Computed values

Compound; Symmetry; Method; Result
Sr₂RuPt₃Ge₄; P-4m2; r²SCAN; "Ge 4p PDOS per atom integrated over occupied states 2.9; centroid of the occupied Ge 4p PDOS (E_F = 0) -3.66 eV"
C₁₇H₁₇N₃; P-1; r2SCAN+rVV10; "C 2p PDOS per atom integrated over occupied states 2.9; C 2p-band center vs. VBM (occupied states) -4.57 eV; H 1s PDOS per atom integrated over occupied states 0.7; H 1s-band center vs. VBM (occupied states) -5.27 eV; N 2p PDOS per atom integrated over occupied states 3.1; N 2p-band center vs. VBM (occupied states) -4.47 eV"
ZrTa2Ir2Ga2; R-3m; r²SCAN; "Ga 4s PDOS per atom integrated over occupied states 1.2; centroid of the occupied Ga 4s PDOS (E_F = 0) -7.03 eV; Ga 4p PDOS per atom integrated over occupied states 2.5; centroid of the occupied Ga 4p PDOS (E_F = 0) -3.02 eV"
C7H14N4O3; P-1; r2SCAN+rVV10; "C 2p PDOS per atom integrated over occupied states 2.5; C 2p-band center vs. VBM (occupied states) -4.91 eV; H 1s PDOS per atom integrated over occupied states 0.6; H 1s-band center vs. VBM (occupied states) -5.76 eV; O 2p PDOS per atom integrated over occupied states 4.8; O 2p-band center vs. VBM (occupied states) -2.89 eV"
C12H12N2O2S; P-1; r2SCAN+rVV10; "C 2p PDOS per atom integrated over occupied states 2.6; C 2p-band center vs. VBM (occupied states) -5.25 eV; H 1s PDOS per atom integrated over occupied states 0.7; H 1s-band center vs. VBM (occupied states) -5.53 eV; O 2p PDOS per atom integrated over occupied states 4.7; O 2p-band center vs. VBM (occupied states) -4.01 eV"
Ra₂Ti₆O₁₁N₂; Cm; r²SCAN; "Ti 3d PDOS per atom integrated over occupied states 2.0; Ti 3d-band center vs. VBM (occupied states) -3.32 eV; O 2p PDOS per atom integrated over occupied states 5.0; O 2p-band center vs. VBM (occupied states) -2.84 eV; N 2p PDOS per atom integrated over occupied states 4.1; N 2p-band center vs. VBM (occupied states) -1.73 eV"
YBi₂Cu₂O₄Se₂; I4/mmm; r²SCAN; "Cu 3d PDOS per atom integrated over occupied states 9.7; centroid of the occupied Cu 3d PDOS (E_F = 0) -2.41 eV; O 2p PDOS per atom integrated over occupied states 5.0; centroid of the occupied O 2p PDOS (E_F = 0) -3.68 eV; Se 4p PDOS per atom integrated over occupied states 4.8; centroid of the occupied Se 4p PDOS (E_F = 0) -3.23 eV"
Pd8SbP2; C2/m; r²SCAN; "Pd 4d PDOS per atom integrated over occupied states 9.2; centroid of the occupied Pd 4d PDOS (E_F = 0) -3.27 eV; Sb 5s PDOS per atom integrated over occupied states 1.6; centroid of the occupied Sb 5s PDOS (E_F = 0) -10.36 eV; Sb 5p PDOS per atom integrated over occupied states 3.3; centroid of the occupied Sb 5p PDOS (E_F = 0) -4.38 eV"